{"formula": "Sr2WO5", "sg": "Pnma", "case": "+3% biaxial strain in the (001) plane, other dimensions held", "xc": "MACE-MPA-0 (machine-learned potential)", "E_strained − E_unstrained [meV per atom]": 14.20, "average of the two in-plane principal stresses (tension taken as positive) [GPa]": 4.846}